{"formula": "orthorhombic-I zirconia", "sg": "Pbca, no. 61", "xc": "r2SCAN", "G [GPa]": 112, "modulus of elasticity [GPa]": 288, "experiment": "ZrO2 (monoclinic, P21/c): shear modulus 96 GPa (polycrystal, 298 K); ZrO2 (phase not stated): Young's modulus 207 GPa (ceramic)"}
{"formula": "Hf6CN2", "sg": "P-31m, no. 162", "xc": "r2SCAN", "γ (most stable face and termination, N-rich limit) [J m-2]": 2.18, "work function of the most stable termination of the lowest-energy surface in the N-rich limit [eV]": 4.68}
{"formula": "SmTa26C27", "sg": "P-3m1, no. 164", "xc": "r2SCAN", "bulk modulus [GPa]": 328}
{"formula": "Mg8WO4(SO4)7", "sg": "Cm, no. 8", "xc": "r2SCAN0", "ΔE_f [eV/atom]": -2.0}
{"formula": "Mn10AlSi9N20", "sg": "P1, no. 1", "xc": "r2SCAN", "G [GPa]": 98, "modulus of elasticity [GPa]": 251}
{"formula": "CeZr2CN2", "sg": "C2/m", "xc": "PBEsol", "ΔE_f [eV/atom]": -1.5}
{"formula": "TlScTeO6(11-21)", "sg": "P321, no. 150", "xc": "r2SCAN", "remark": "may be polar", "surface energy γ [J m-2]": 1.1}
{"formula": "LaLu3Cr6O24", "sg": "C2", "xc": "r2SCAN", "net magnetic moment μ [Bohr magnetons per atom]": 0.0}
{"formula": "Ti4Co7Si6", "sg": "Im-3m, no. 229", "xc": "r2SCAN", "ΔE_f [eV/atom]": -0.7}
{"formula": "Ca3Ag2Al7", "sg": "R-3m, no. 166", "xc": "r2SCAN", "bulk modulus [GPa]": 69}
{"formula": "AlCr2O5(110)", "sg": "Cmcm, no. 63", "xc": "r2SCAN", "surface energy γ [J m-2]": 1.0}
{"formula": "LiCuHf2N2Se2", "sg": "P2/m, no. 10", "xc": "HSE06", "V/N [Å3/atom]": 15}
{"formula": "BaMgGeO4", "sg": "P6_3, no. 173", "xc": "r2SCAN", "V/N [Å3/atom]": 16}
{"formula": "TlRu2O6", "sg": "Fd-3m", "xc": "r2SCAN", "V/N [Å3/atom]": 14}
{"formula": "MgAl3PTe4", "sg": "P1, no. 1", "xc": "r2SCAN", "bulk modulus [GPa]": 39}
{"formula": "Pd2Ag", "sg": "I4/mmm, no. 139", "xc": "r2SCAN", "net magnetic moment μ [Bohr magnetons per atom]": 0.0}
{"formula": "AuIn3As2Te2", "sg": "P-4m2, no. 115", "xc": "r2SCAN+rVV10", "bulk modulus [GPa]": 54}
{"formula": "HgSe6S2", "sg": "C2", "xc": "r2SCAN+rVV10", "crystal density [g cm⁻³]": 5.39, "energy relative to the most stable decomposition products [meV per atom]": 117, "atomisation energy per atom [eV/atom]": 2.51, "electronic DOS g(E_F) [per eV per atom]": 0.02}
{"formula": "Pb4O2(SO4)(OH)2", "sg": "P-1", "xc": "HSE06", "calculated bandgap [eV]": 3.7}
{"formula": "AgTaF8", "sg": "Cmcm, no. 63", "xc": "r2SCAN", "electronic contribution to the dielectric constant from r2SCAN": 2.88}
{"formula": "CsK4NaIn2NHS5", "sg": "P1", "xc": "r2SCAN+rVV10", "net magnetic moment μ [Bohr magnetons per atom]": 0.0}
{"formula": "K5Pb3CuI12", "sg": "Pm, no. 6", "xc": "HSEsol", "crystal density [g cm⁻³]": 3.93, "energy relative to the most stable decomposition products [meV per atom]": 21}
{"formula": "Ti3Pt2C2", "sg": "P63mc", "xc": "r2SCAN", "ΔE_f [eV/atom]": -0.9}
{"formula": "BeCN2", "sg": "Cmc21", "xc": "r2SCAN", "calculated minimum direct band gap [eV]": 2.55}
{"formula": "ZnBeTe2", "sg": "I-42d, no. 122", "case": "P-on-Te substitution", "xc": "the study of a defect (r2SCAN, against HSE06's band edges)", "mid-gap defect formation energy in the most favourable chemical-potential limit [eV]": 0.01}
{"formula": "TiTaAuN(0001)", "sg": "P6_3mc, no. 186", "xc": "r2SCAN", "remark": "on the Ta side of (0001), next to Ta", "r²SCAN barrier height ΔE‡ for dissociating adsorbed H2O [eV]": 0.40, "energy of dissociatively adsorbed H2O with adjacent fragments, using the r²SCAN functional [eV]": -1.93, "E_TS(H2O dissociation, r²SCAN) [eV]": -0.39}
{"formula": "Cu16Cd7PtSi8Te8S24(110)", "sg": "Cm, no. 8", "xc": "r2SCAN", "surface energy γ [J m-2]": 0.4}
{"formula": "Bi9VO16", "sg": "P-4, no. 81", "xc": "r2SCAN", "crystal density [g cm⁻³]": 8.43, "atomisation energy per atom [eV/atom]": 4.17}
{"formula": "TlCuMg23Cd7S32(100)", "sg": "Cm, no. 8", "xc": "r2SCAN", "surface energy γ [J m-2]": 0.6}
{"formula": "KCa6O6(O2)", "sg": "P-1", "xc": "r2SCAN", "crystal density [g cm⁻³]": 3.00, "energy relative to the most stable decomposition products [meV per atom]": 40, "atomisation energy per atom [eV/atom]": 5.13}
{"formula": "CaNi9Rh3Ge2As5", "sg": "Pm, no. 6", "xc": "r2SCAN", "V/N [Å3/atom]": 14}
{"formula": "PbCu2SiS4", "sg": "P3_121, no. 152", "xc": "HSE06", "calculated bandgap [eV]": 2.3, "experiment": "PbCu2SiS4 (α, trigonal): band gap 1.69 eV"}